Calculated properties

* L12 UIr3: HSE06 hybrid DFT computed band gap 0.00 eV [lab value: band gap 0 eV (AuCu3 type, a metal, no gap)]